DFT results

Zn_In (site 1 of 3) in Au4In7Bi [P-43m] (1 out of 14) was studied in SevenNet-0 (machine-learned potential), where its energy of substitution equals 0.21 eV. As substituting for Ge (site 2 of 6) in Ge6Si5C [Pm] (1 in 12) was studied in hybrid DFT (HSE06), where its energy of substitution equals 0.14 eV. Mo substituting for V in VNi2Si3 [P-4m2] (1 in 4) was studied in DFT (r2SCAN), where its energy of substitution equals 1.02 eV. Cd_Ag in ScPt2Ag [I4/mmm] (1 out of 8) was studied in DFT (r2SCAN), where its energy of substitution equals -0.45 eV. Within DFT (PBEsol), Al_Si in Y2Cu3Si [Pmm2] (1 out of 4) is found to have an energy of substitution of 0.72 eV. Ga_Sb in Hf2GeSb [R3m] (1 out of 13) was studied in DFT (PBEsol), where its energy of substitution equals 1.51 eV. Within hybrid DFT (HSE06), As substituting for Ge (site 2 of 4) in Sc2Nb3Ge3 [Amm2] (1 in 12) is found to have an energy of substitution of -0.51 eV. Cr_Mg in hexagonal MgB2 (1 out of 8) was studied in DFT (PBEsol), where its energy of substitution equals -0.42 eV.